Relaxed structures from a DFT study of an N vacancy near the interface of Si3N4 on the polar faces of Al0.25Ga0.75N

They can include metastable forms and reference structures, such as a clean host or a free molecule. Learned potentials proposed many of the starting structures, and made any amorphous part.

A periodic cell (Al20Ga55H21N145Si50, charge -3), relaxed in r2SCAN:
291
Lattice="11.4786 0 0 -0.4415 11.4701 0 -0.3003 -0.2072 23.7841" pbc="T T T"
H 7.302 10.319 0.067
N 0.003 6.585 0.543
N 9.112 4.402 0.682
N 6.911 1.974 0.836
N 3.781 2.703 0.811
N 0.682 3.446 0.818
N 6.026 5.028 0.775
N 4.266 11.063 0.773
N 8.245 7.357 0.925
N 5.175 8.024 0.927
N 2.058 8.878 0.871
N 10.481 9.671 0.9
N 1.578 0.385 1.004
N 3.041 5.779 0.962
N 10 1.183 1.059
N 7.405 10.388 1.069
Ga 8.67 2.455 1.329
Ga 10.093 7.826 1.331
Ga 3.299 0.883 1.424
Al 0.274 1.62 1.357
Ga 5.617 3.18 1.403
Ga 2.481 4.056 1.412
Ga 10.906 4.804 1.373
Ga 7.788 5.55 1.449
Ga 1.729 7.019 1.388
Ga 6.496 0.264 1.456
Al 4.698 6.25 1.463
Ga 3.84 9.324 1.501
Al 0.763 10.166 1.455
Al 9.163 10.949 1.496
Ga 6.923 8.607 1.561
N 0.34 1.728 3.334
N 10.919 4.809 3.308
N 10.055 7.795 3.305
N 6.482 0.173 3.413
N 3.451 0.927 3.386
N 8.69 2.521 3.364
N 5.592 3.303 3.368
N 2.52 4.033 3.388
N 7.767 5.529 3.377
N 4.764 6.309 3.383
N 1.682 7.086 3.392
N 3.846 9.295 3.434
N 0.804 10.037 3.37
N 9.157 10.837 3.395
N 6.887 8.574 3.472
Ga 1.639 0.42 3.927
Ga 10.043 1.216 3.9
Al 2.985 5.796 3.921
Ga 6.928 1.996 3.963
Ga 3.837 2.733 3.981
Ga 0.758 3.485 3.973
Ga 9.155 4.27 3.967
Al 6.029 5.032 3.97
Ga -0.089 6.567 4.003
Ga 8.283 7.315 3.984
Al 5.165 8.051 4.032
Al 2.09 8.826 4.018
Ga 10.501 9.582 4
Ga 7.388 10.383 4.039
Ga 4.295 11.121 4.047
N 6.044 5.01 5.848
N 1.659 0.419 5.916
N 10.063 1.192 5.9
N 6.933 1.922 5.933
N 3.843 2.721 5.931
N 0.74 3.526 5.939
N 9.231 4.276 5.912
N 2.951 5.82 5.857
N 8.291 7.318 5.918
N 5.164 8.102 5.917
N 2.137 8.821 5.923
N -0.08 6.541 5.968
N 10.504 9.586 5.955
N 7.373 10.404 5.988
N 4.328 11.097 6.004
Ga 8.729 2.465 6.493
Ga 5.619 3.227 6.532
Ga 2.53 4.027 6.53
Al 10.951 4.783 6.536
Ga 7.826 5.509 6.471
Ga 4.731 6.295 6.524
Al 1.673 7.07 6.509
Al 3.868 9.334 6.548
Al 6.506 0.178 6.555
Ga 3.413 0.934 6.571
Ga 0.346 1.71 6.55
Ga 10.034 7.821 6.615
Ga 6.959 8.583 6.566
Ga 0.799 10.11 6.58
Ga 9.183 10.888 6.553
N 6.514 0.181 8.45
N 8.736 2.455 8.44
N 10.975 4.785 8.428
N 7.765 5.427 8.36
N 1.683 7.083 8.401
N 3.922 9.299 8.439
N 3.4 0.974 8.534
N 0.406 1.688 8.534
N 5.584 3.235 8.483
N 2.591 3.995 8.493
N 4.799 6.299 8.482
N 6.963 8.562 8.513
N 9.206 10.891 8.508
N 9.991 7.857 8.573
N 0.826 10.164 8.553
Ga 9.176 4.267 8.988
Al 6.059 4.98 9.031
Ga 10.075 1.216 9.102
Ga 6.958 1.972 9.08
Al 3.866 2.732 9.108
Ga 0.819 3.511 9.133
Ga 2.994 5.808 9.1
Ga -0.092 6.608 9.072
Al 5.238 8.064 9.075
Ga 2.148 8.839 9.129
Ga 7.424 10.377 9.091
Ga 4.294 11.113 9.079
Al 1.699 0.44 9.181
Ga 10.529 9.659 9.229
Ga 8.203 7.169 9.252
N 9.204 4.307 10.907
N 6.063 4.952 10.917
N 5.33 8.095 10.949
N 10.078 1.342 11.04
N 7.028 1.99 11.05
N 3.882 2.764 11.005
N 2.955 5.875 11.043
N -0.092 6.735 10.986
N 7.448 10.488 11.031
N 4.267 11.052 11.018
N 1.714 0.501 11.105
N 0.815 3.538 11.131
N 2.23 8.815 11.088
N 10.654 9.889 11.238
Ga 7.845 5.702 11.343
Al 8.775 2.603 11.541
Ga 10.948 4.925 11.494
Ga 4.813 6.294 11.54
Ga 6.471 0.175 11.58
Al 0.356 1.746 11.641
Ga 5.654 3.223 11.619
Ga 7.317 8.606 11.57
Al 4.005 9.254 11.607
Ga 3.492 0.982 11.716
Al 1.642 7.105 11.673
Ga 9.945 8.127 11.674
Ga 9.157 11.076 11.738
Ga 2.606 4.087 11.774
Ga 1.012 10.156 11.866
H 0.222 1.566 13.22
H 3.789 1.148 13.296
N 8.925 2.983 13.341
N 8.145 5.853 13.323
N 6.114 0.015 13.415
N 10.821 5.23 13.426
N 5.054 6.128 13.439
N 7.026 8.325 13.462
N 2.986 4.305 13.646
N 1.441 7.159 13.553
N 10.069 7.888 13.568
N 4.108 8.698 13.554
N 5.598 3.154 13.712
N 9.039 0.029 13.775
H 0.008 4.56 13.833
Si 9.155 4.616 13.842
N 1.667 9.844 13.79
H 6.579 3.397 13.897
H 4.306 9.637 13.94
Si 8.451 7.457 13.979
Si 5.539 7.638 14.022
Si -0.167 6.861 14.115
Si 4.593 4.68 14.189
H 0.482 2.705 14.254
Si 2.439 8.348 14.304
H 9.353 11.008 14.309
Si 5.623 1.357 14.426
Si 8.85 1.754 14.513
Si 6.984 11.2 14.469
N 0.591 3.423 14.984
N 7.285 1.408 15.118
Si 2.214 3.928 15.112
Si 0.967 10.619 15.063
N 1.589 0.827 15.3
N 10.732 10.664 15.426
N 9.208 4.372 15.525
N 10.133 1.874 15.675
N 3.42 2.767 15.686
N 5.72 7.68 15.742
N 8.488 7.841 15.713
N 4.697 0.487 15.758
N 6.63 10.2 15.783
N 4.757 4.869 15.917
N -0.337 6.792 15.865
Si -0.056 0.836 16.016
Si 10.624 3.499 15.972
N 2.843 8.052 16
Si 3.066 1.203 16.105
H 9.059 5.162 16.138
N 1.995 5.263 16.255
Si 7.071 8.604 16.287
Si 9.848 7.592 16.734
Si 4.408 7.955 16.742
N 1.321 10.043 16.713
Si 4.605 3.375 16.805
Si 5.307 10.892 16.778
H 6.487 2.083 16.905
Si 3.499 5.42 17.043
Si 0.534 5.757 17.003
Si -0.345 10.228 17.066
N 11.073 4.239 17.422
Si 2.531 9.176 17.439
N 4.267 9.604 17.365
N 5.766 2.406 17.554
N -0.117 0.356 17.712
N 2.626 1.381 17.741
H 6.849 6.087 17.684
N 10.348 8.944 17.744
N 9.436 6.457 17.937
N 4.102 6.727 17.947
N 6.876 0.156 18.022
N 3.576 4.029 18.027
N 7.106 8.801 17.998
H 2.095 0.64 18.171
H 8.7 2.201 18.319
N 0.642 6.753 18.436
Si 7.961 6.033 18.646
Si 7.411 10.398 18.723
N 9.604 2.24 18.779
Si 2.763 2.754 18.752
Si 10.053 3.911 18.863
Si 5.931 1.33 19.017
Si 10.387 0.756 19.092
N 8.369 4.475 19.205
Si 10.606 6.519 19.227
N 2.142 8.842 19.178
N 9.036 10.715 19.259
Si 10.163 9.334 19.458
Si 6.556 8.167 19.574
Si 4.309 6.311 19.68
N 5.059 -0.069 19.815
N 1.422 3.07 19.768
Si 1.634 7.259 19.799
N 3.952 2.265 19.879
N 10.96 4.967 19.895
N 5.439 4.935 20.011
N 2.613 5.88 20.14
N 7.541 6.899 20.093
N 9.941 7.806 20.147
N 4.948 7.963 20.117
N 6.459 2.524 20.238
N 6.73 9.786 20.185
N 2.236 0.316 20.294
Si 7.124 4.109 20.311
N 0.021 9.922 20.425
Si 1.773 10.07 20.416
Si 1.143 4.624 20.503
Si 3.85 0.733 20.641
Si 4.933 3.388 20.607
N 11.08 1.053 20.66
Si 4.862 9.764 20.672
Si 1.214 1.612 20.802
H -0.325 10.79 20.855
Si 8.745 7.398 21.325
N 0.714 7.306 21.418
H 0.158 8.16 21.401
N 3.196 9.883 21.525
Si 7.372 10.145 21.796
N 8.594 0.256 22.044
N 7.261 4.44 22.045
Si 10.139 1.319 22.231
N 9.902 3.106 22.245
N 4.486 3.659 22.242
N 0.713 4.688 22.192
N 9.538 6.041 22.204
N 8.257 8.753 22.191
N 4.14 0.954 22.315
N 1.758 2.276 22.299
N 5.601 10.186 22.27
H 7.842 0.874 22.365
H 5.319 6.178 22.43
Si -0.171 6.141 22.503
Si 8.874 4.423 22.679
Si 5.69 4.795 22.803
Si 4.097 10.839 22.812
Si 3.415 2.406 22.866
Si 0.231 3.08 22.856
H 1.82 8.662 23.633
H 7.898 7.312 23.698
H 4.912 7.87 23.69
H 10.083 9.502 23.662

A periodic cell (Al20Ga55H21N145Si50, charge -2, net moment 1 μB), relaxed in r2SCAN:
291
Lattice="11.4786 0 0 -0.4415 11.4701 0 -0.3003 -0.2072 23.7841" pbc="T T T"
H 7.338 10.361 0.048
N 0.021 6.618 0.537
N 9.152 4.391 0.685
N 10.078 1.216 0.76
N 6.944 1.974 0.813
N 3.796 2.706 0.819
N 0.735 3.493 0.829
N 6.062 5.018 0.767
N 4.275 11.069 0.773
N 8.275 7.361 0.917
N 5.21 8.034 0.91
N 2.086 8.894 0.86
N 10.515 9.689 0.87
N 1.595 0.413 0.993
N 3.07 5.796 0.951
N 7.442 10.412 1.05
Ga 8.704 2.461 1.3
Ga 10.113 7.852 1.331
Ga 6.509 0.268 1.44
Ga 3.324 0.887 1.438
Al 0.331 1.659 1.392
Ga 5.647 3.178 1.4
Ga 2.541 4.081 1.448
Ga 10.932 4.842 1.39
Ga 7.818 5.556 1.438
Al 4.734 6.26 1.448
Ga 1.759 7.038 1.385
Al 0.795 10.184 1.444
Al 9.208 10.981 1.427
Ga 6.957 8.622 1.543
Ga 3.869 9.325 1.501
N 0.338 1.746 3.318
N 8.738 2.508 3.315
N 10.944 4.831 3.309
N 10.076 7.821 3.297
N 9.194 10.895 3.329
N 6.501 0.183 3.393
N 3.467 0.939 3.39
N 5.622 3.306 3.358
N 2.548 4.046 3.403
N 7.796 5.532 3.364
N 4.793 6.32 3.37
N 1.705 7.099 3.384
N 3.87 9.304 3.429
N 0.828 10.056 3.356
N 6.918 8.593 3.454
Ga 1.657 0.431 3.934
Ga 6.958 1.999 3.948
Al 3.013 5.816 3.93
Ga 10.066 1.23 3.96
Ga 3.868 2.74 3.991
Ga 0.781 3.507 3.98
Ga 9.178 4.272 3.955
Al 6.053 5.04 3.963
Ga -0.066 6.593 4.007
Ga 8.305 7.326 3.978
Al 5.194 8.063 4.026
Al 2.112 8.84 4.015
Ga 10.521 9.612 3.981
Ga 7.42 10.403 4.012
Ga 4.316 11.128 4.046
N 6.061 5.018 5.838
N 1.672 0.435 5.91
N 10.081 1.203 5.915
N 6.958 1.931 5.914
N 3.863 2.73 5.931
N 0.758 3.535 5.935
N 9.247 4.277 5.895
N 2.97 5.834 5.857
N 8.309 7.326 5.908
N 5.184 8.113 5.907
N 2.152 8.834 5.917
N 10.515 9.603 5.934
N -0.064 6.553 5.963
N 7.399 10.417 5.962
N 4.346 11.107 5.997
Al 6.527 0.186 6.547
Ga 8.74 2.478 6.507
Ga 5.641 3.236 6.531
Ga 2.55 4.04 6.534
Al 10.965 4.793 6.534
Ga 7.843 5.516 6.465
Ga 4.752 6.306 6.524
Al 1.69 7.082 6.512
Al 3.885 9.342 6.546
Ga 3.431 0.943 6.573
Ga 0.368 1.724 6.568
Ga 10.049 7.835 6.609
Ga 6.978 8.595 6.56
Ga 0.812 10.121 6.579
Ga 9.197 10.892 6.564
N 6.528 0.187 8.44
N 8.746 2.461 8.443
N 10.983 4.791 8.423
N 7.777 5.431 8.351
N 1.693 7.092 8.401
N 3.932 9.305 8.435
N 3.41 0.981 8.531
N 0.416 1.696 8.538
N 5.596 3.24 8.478
N 2.601 4.003 8.491
N 4.811 6.305 8.479
N 6.974 8.57 8.505
N 0.834 10.172 8.548
N 9.215 10.897 8.509
N 10.002 7.867 8.564
Ga 9.186 4.274 8.993
Al 6.071 4.986 9.03
Ga 10.084 1.221 9.111
Ga 6.966 1.977 9.085
Al 3.877 2.739 9.108
Ga 0.829 3.522 9.138
Ga 3.005 5.817 9.101
Ga -0.085 6.616 9.072
Al 5.248 8.071 9.074
Ga 2.157 8.848 9.131
Ga 7.432 10.382 9.094
Ga 4.306 11.119 9.076
Al 1.709 0.446 9.185
Ga 8.214 7.175 9.249
Ga 10.539 9.665 9.233
N 9.208 4.306 10.909
N 6.069 4.956 10.915
N 5.333 8.099 10.95
N 10.082 1.344 11.045
N 3.887 2.769 11.004
N 2.957 5.879 11.044
N -0.093 6.739 10.985
N 7.45 10.494 11.032
N 4.271 11.056 11.014
N 1.719 0.504 11.107
N 7.031 1.993 11.052
N 0.817 3.542 11.131
N 2.23 8.822 11.09
N 10.654 9.891 11.239
Ga 7.85 5.704 11.34
Al 8.777 2.603 11.548
Ga 10.95 4.929 11.497
Ga 4.816 6.294 11.542
Ga 6.472 0.179 11.583
Al 0.36 1.75 11.646
Ga 5.658 3.229 11.623
Ga 7.31 8.614 11.577
Al 4.006 9.258 11.608
Ga 3.498 0.987 11.713
Al 1.641 7.109 11.674
Ga 9.941 8.131 11.677
Ga 9.157 11.08 11.744
Ga 2.607 4.091 11.775
Ga 1.011 10.16 11.872
H 0.226 1.561 13.223
H 3.806 1.155 13.299
N 8.92 2.979 13.35
N 8.137 5.852 13.319
N 6.102 0.003 13.415
N 10.812 5.232 13.427
N 5.043 6.122 13.443
N 7.011 8.323 13.466
N 1.429 7.162 13.554
N 10.057 7.89 13.571
N 4.093 8.699 13.556
N 5.587 3.151 13.714
N 2.975 4.297 13.65
N 9.026 0.029 13.784
H -0.001 4.56 13.835
Si 9.146 4.616 13.842
N 1.642 9.85 13.803
H 6.566 3.39 13.912
H 4.297 9.636 13.942
Si 8.438 7.454 13.977
Si 5.523 7.634 14.023
Si -0.179 6.862 14.115
Si 4.582 4.672 14.193
H 0.462 2.693 14.257
Si 2.422 8.353 14.306
H 9.337 11.007 14.323
Si 5.597 1.345 14.419
Si 8.831 1.751 14.525
Si 6.969 11.195 14.473
N 0.571 3.417 14.982
N 7.261 1.401 15.123
Si 2.195 3.917 15.11
Si 0.931 10.617 15.077
N 1.553 0.823 15.328
N 9.197 4.375 15.525
N 10.699 10.66 15.459
N 10.106 1.871 15.702
N 3.395 2.755 15.694
N 5.701 7.668 15.744
N 8.471 7.832 15.713
N 4.67 0.472 15.76
N 6.612 10.189 15.785
N 4.74 4.851 15.926
N -0.353 6.79 15.869
Si 10.608 3.497 15.97
N 2.824 8.05 16.003
Si -0.089 0.83 16.056
Si 3.04 1.192 16.117
H 9.048 5.165 16.138
N 1.977 5.256 16.254
Si 7.052 8.591 16.285
Si 9.827 7.583 16.735
Si 4.389 7.943 16.743
N 1.295 10.037 16.723
Si 4.578 3.357 16.814
Si 5.285 10.875 16.77
H 6.449 2.06 16.906
Si 3.479 5.406 17.042
Si 0.518 5.754 17
Si -0.367 10.217 17.091
N 11.06 4.23 17.425
Si 2.514 9.175 17.434
N 4.252 9.591 17.375
N 5.732 2.379 17.563
H 6.824 6.058 17.676
N -0.146 0.339 17.759
N 2.604 1.37 17.759
N 10.321 8.928 17.759
N 9.412 6.445 17.938
N 4.084 6.711 17.947
N 6.858 0.13 18.025
N 3.549 4.018 18.039
N 7.085 8.775 18.001
H 2.044 0.639 18.169
H 8.732 2.175 18.302
N 0.618 6.744 18.442
Si 7.937 6.007 18.636
Si 7.385 10.371 18.728
N 9.6 2.223 18.829
Si 2.723 2.747 18.764
Si 10.049 3.895 18.86
Si 5.923 1.292 19.007
Si 10.364 0.732 19.158
N 8.357 4.447 19.189
Si 10.578 6.511 19.224
N 2.119 8.85 19.174
N 8.998 10.692 19.293
Si 10.126 9.315 19.468
Si 6.52 8.136 19.569
Si 4.29 6.287 19.672
N 5.012 -0.072 19.814
N 1.371 3.066 19.783
Si 1.616 7.272 19.789
N 3.876 2.28 19.929
N 10.937 4.96 19.907
N 5.436 4.908 20.021
N 2.584 5.875 20.128
N 7.51 6.867 20.091
N 4.912 7.932 20.123
N 6.427 2.485 20.23
N 9.91 7.786 20.158
N 6.673 9.758 20.179
N 2.179 0.322 20.317
Si 7.123 4.057 20.295
N -0.018 9.909 20.429
Si 1.727 10.072 20.413
Si 1.139 4.654 20.463
Si 3.8 0.732 20.639
Si 4.914 3.369 20.608
Si 4.803 9.74 20.66
N 11.022 1.012 20.755
Si 1.141 1.61 20.815
H -0.367 10.776 20.866
Si 8.709 7.362 21.319
N 0.704 7.355 21.411
H 0.158 8.216 21.376
N 3.145 9.876 21.519
Si 7.285 10.082 21.793
N 8.441 0.222 22.049
N 7.341 4.323 22.038
N 0.767 4.798 22.177
N 9.55 6.002 22.2
N 8.203 8.712 22.19
H 7.657 0.839 22.286
N 4.078 0.938 22.32
N 1.666 2.276 22.341
N 4.495 3.639 22.256
N 5.539 10.143 22.266
Si 9.98 1.124 22.391
N 10.106 2.986 22.39
H 5.456 6.132 22.397
Si -0.166 6.214 22.498
Si 8.959 4.357 22.691
Si 5.753 4.741 22.797
Si 4.051 10.822 22.807
Si 3.398 2.4 22.879
Si 0.344 3.294 22.878
H 1.852 8.675 23.622
H 10.15 9.51 23.63
H 7.924 7.323 23.69
H 4.942 7.891 23.674

A periodic cell (Al20Ga55H21N145Si50, charge -2, net moment 1 μB), relaxed in r2SCAN:
291
Lattice="11.4786 0 0 -0.4415 11.4701 0 -0.3003 -0.2072 23.7841" pbc="T T T"
H 7.336 10.379 0.049
N 0.035 6.629 0.533
N 9.162 4.402 0.687
N 10.089 1.236 0.753
N 6.958 1.993 0.828
N 3.814 2.719 0.824
N 0.748 3.507 0.83
N 6.08 5.028 0.771
N 2.108 8.908 0.848
N 4.291 11.083 0.779
N 8.292 7.375 0.92
N 5.229 8.043 0.917
N 10.53 9.707 0.864
N 1.612 0.433 0.987
N 3.096 5.805 0.956
N 7.452 10.428 1.049
Ga 8.717 2.482 1.315
Ga 10.13 7.867 1.327
Ga 6.523 0.285 1.449
Ga 3.341 0.903 1.442
Al 0.346 1.674 1.393
Ga 5.663 3.196 1.418
Ga 2.555 4.092 1.45
Ga 10.94 4.851 1.392
Ga 7.834 5.571 1.445
Ga 1.781 7.051 1.37
Al 0.817 10.201 1.428
Al 9.218 11 1.419
Al 4.758 6.269 1.46
Ga 6.976 8.637 1.548
Ga 3.89 9.336 1.503
N 0.351 1.759 3.318
N 8.755 2.537 3.335
N 10.952 4.837 3.311
N 10.101 7.84 3.293
N 0.858 10.076 3.336
N 9.205 10.925 3.318
N 6.521 0.204 3.401
N 3.49 0.958 3.392
N 5.646 3.332 3.381
N 2.565 4.057 3.404
N 7.818 5.555 3.371
N 4.825 6.329 3.384
N 1.736 7.113 3.368
N 3.897 9.319 3.43
N 6.941 8.611 3.458
Ga 1.678 0.45 3.929
Al 3.04 5.826 3.923
Ga 10.545 9.648 3.948
Ga 10.079 1.253 3.97
Ga 6.979 2.017 3.969
Ga 3.89 2.759 4
Ga 0.796 3.52 3.982
Ga 9.186 4.302 3.99
Al 6.093 5.062 3.999
Ga -0.033 6.598 3.98
Ga 8.328 7.344 3.983
Al 5.22 8.077 4.034
Al 2.134 8.856 4
Ga 7.438 10.421 4.017
Ga 4.338 11.146 4.049
N 3.007 5.837 5.847
N 1.697 0.463 5.903
N 10.088 1.235 5.928
N 6.979 1.948 5.938
N 3.894 2.753 5.941
N 0.771 3.545 5.937
N 9.242 4.322 5.942
N 6.131 5.048 5.889
N -0.013 6.542 5.923
N 8.351 7.365 5.913
N 5.213 8.126 5.918
N 2.173 8.849 5.898
N 10.547 9.664 5.885
N 7.415 10.435 5.967
N 4.369 11.126 5.998
Ga 8.754 2.513 6.541
Ga 2.566 4.05 6.534
Al 10.98 4.804 6.54
Ga 4.779 6.313 6.532
Al 1.729 7.091 6.486
Ga 10.138 7.873 6.51
Al 3.903 9.359 6.533
Al 6.548 0.2 6.564
Ga 3.454 0.962 6.575
Ga 0.382 1.736 6.573
Ga 5.67 3.26 6.553
Ga 7.887 5.6 6.579
Ga 7.008 8.614 6.576
Ga 0.84 10.145 6.559
Ga 9.212 10.914 6.561
N 10.986 4.788 8.431
N 1.756 7.091 8.369
N 10.202 7.93 8.402
N 3.938 9.32 8.413
N 6.544 0.191 8.463
N 3.43 0.996 8.532
N 0.415 1.697 8.543
N 8.748 2.519 8.484
N 5.633 3.277 8.502
N 2.605 3.997 8.492
N 7.842 5.627 8.527
N 4.828 6.298 8.48
N 6.992 8.576 8.53
N 0.875 10.203 8.524
N 9.214 10.912 8.509
Ga -0.01 6.605 9.013
Al 5.228 8.066 9.046
Ga 10.076 1.237 9.122
Ga 6.974 1.981 9.109
Al 3.895 2.75 9.112
Ga 0.829 3.516 9.146
Ga 9.181 4.343 9.07
Al 6.109 5.03 9.085
Ga 3.023 5.805 9.094
Ga 2.165 8.853 9.113
Ga 7.439 10.37 9.125
Ga 4.31 11.12 9.078
Al 1.724 0.459 9.183
Ga 10.584 9.697 9.189
Ga 8.479 7.435 9.294
N 0.006 6.627 10.928
N 5.1 8.053 10.909
N 3.852 2.728 11.006
N 9.103 4.393 10.988
N 5.999 4.894 10.955
N 2.921 5.816 11.035
N 4.247 11.029 11.016
N 1.682 0.467 11.106
N 10.025 1.303 11.061
N 7.017 1.919 11.076
N 0.77 3.492 11.14
N 2.157 8.805 11.077
N 7.426 10.258 11.073
N 10.6 9.815 11.211
Ga 10.03 7.927 11.405
Ga 10.913 4.889 11.509
Ga 6.958 8.288 11.517
Ga 6.477 0.068 11.591
Al 8.741 2.61 11.568
Ga 5.623 3.153 11.634
Ga 7.634 5.766 11.606
Ga 4.726 6.239 11.55
Al 3.896 9.257 11.615
Ga 3.464 0.95 11.719
Al 0.316 1.7 11.654
Al 1.654 7.068 11.666
Ga 9.109 10.99 11.741
Ga 2.566 4.041 11.775
Ga 0.938 10.124 11.868
H 0.195 1.516 13.233
H 3.755 1.115 13.299
N 6.085 -0.021 13.422
N 8.904 2.953 13.373
N 10.761 5.212 13.436
N 4.998 6.114 13.448
N 9.949 7.814 13.374
N 8.031 5.785 13.533
N 1.378 7.153 13.537
N 6.968 8.318 13.464
N 2.955 4.274 13.644
N 4.052 8.681 13.562
N 5.567 3.122 13.724
N 9.011 -0.007 13.788
N 1.61 9.828 13.8
H 6.546 3.368 13.914
H -0.041 4.554 13.852
Si 9.113 4.576 13.911
Si 8.382 7.435 13.984
Si 5.488 7.62 14.04
H 4.251 9.618 13.951
Si -0.252 6.862 14.051
Si 4.56 4.652 14.194
H 0.449 2.674 14.258
Si 2.381 8.33 14.31
H 9.322 10.969 14.322
Si 5.598 1.325 14.43
Si 8.826 1.716 14.535
Si 6.955 11.164 14.473
N 0.557 3.401 14.98
N 7.254 1.372 15.128
Si 2.178 3.907 15.107
Si 0.925 10.605 15.079
N 1.546 0.81 15.33
N 10.694 10.638 15.465
N 9.194 4.318 15.583
N 10.104 1.841 15.709
N 3.377 2.749 15.699
N 8.478 7.891 15.692
N 4.659 0.466 15.765
N -0.391 6.817 15.824
N 5.692 7.657 15.754
N 6.589 10.181 15.795
N 4.723 4.844 15.924
Si 10.615 3.463 15.994
N 2.808 8.04 16.005
Si -0.093 0.808 16.058
Si 3.028 1.186 16.122
H 9.05 5.122 16.18
N 1.962 5.261 16.235
Si 7.04 8.595 16.289
Si 9.811 7.601 16.727
Si 4.375 7.936 16.745
N 1.294 10.033 16.727
Si 4.561 3.354 16.816
Si 5.271 10.871 16.777
H 6.438 2.061 16.907
Si 3.459 5.403 17.037
Si 0.5 5.773 16.967
Si -0.366 10.209 17.101
N 11.075 4.236 17.427
Si 2.507 9.17 17.441
N 4.242 9.583 17.377
N 5.719 2.377 17.564
H 6.817 6.055 17.677
N -0.144 0.331 17.765
N 2.597 1.365 17.766
N 10.313 8.929 17.767
N 9.402 6.45 17.922
N 4.068 6.706 17.945
N 6.851 0.127 18.028
N 3.53 4.018 18.038
N 7.084 8.772 18.004
H 2.042 0.632 18.18
H 8.738 2.182 18.308
N 0.61 6.757 18.416
Si 7.933 6.007 18.634
Si 7.381 10.371 18.73
N 9.612 2.229 18.825
Si 2.713 2.745 18.768
Si 10.057 3.902 18.859
Si 5.919 1.292 19.008
Si 10.367 0.734 19.163
N 8.36 4.449 19.188
Si 10.574 6.52 19.207
N 2.113 8.852 19.179
N 8.993 10.697 19.298
Si 10.12 9.319 19.474
Si 6.517 8.135 19.572
Si 4.283 6.286 19.669
N 5.008 -0.069 19.817
N 1.361 3.066 19.787
Si 1.607 7.273 19.777
N 3.87 2.285 19.934
N 10.939 4.975 19.901
N 5.432 4.91 20.016
N 2.573 5.875 20.119
N 7.508 6.865 20.091
N 4.907 7.931 20.121
N 6.425 2.487 20.227
N 9.905 7.786 20.152
N 6.67 9.757 20.181
N 2.178 0.324 20.327
Si 7.126 4.058 20.294
N -0.023 9.911 20.436
Si 1.724 10.073 20.422
Si 1.137 4.659 20.459
Si 3.798 0.737 20.644
Si 4.913 3.373 20.608
Si 4.801 9.741 20.663
N 11.022 1.012 20.762
Si 1.139 1.612 20.824
H -0.37 10.783 20.869
Si 8.71 7.36 21.317
N 0.702 7.359 21.401
H 0.157 8.221 21.369
N 3.146 9.879 21.526
Si 7.287 10.082 21.794
N 7.347 4.324 22.037
N 8.444 0.222 22.061
N 0.77 4.805 22.174
N 9.553 6.006 22.2
N 8.206 8.712 22.188
H 7.66 0.836 22.304
N 4.083 0.944 22.324
N 1.673 2.284 22.345
N 4.504 3.645 22.258
N 5.541 10.144 22.268
Si 9.981 1.128 22.409
N 10.114 2.992 22.394
H 5.467 6.135 22.397
Si -0.163 6.221 22.493
Si 8.965 4.362 22.692
Si 5.763 4.745 22.8
Si 4.058 10.829 22.812
Si 3.408 2.408 22.884
Si 0.352 3.303 22.88
H 1.884 8.691 23.61
H 10.163 9.527 23.624
H 7.937 7.335 23.692
H 4.962 7.895 23.681
